Calculated properties

According to r²SCAN+rVV10, KLaSiS4 in P21 has a ⟨q_Bader⟩(K) of 0.85 e, a ⟨q_Bader⟩(La) of 1.95 e, a ⟨q_Bader⟩(Si) of 2.71 e and a ⟨q_Bader⟩(S) of -1.38 e.
At the r2SCAN meta-GGA level, YPt3O6 in Cmmm shows a ⟨q_Bader⟩(Y) of 2.28 e, a ⟨q_Bader⟩(Pt) of 1.25 e and a ⟨q_Bader⟩(O) of -1.01 e.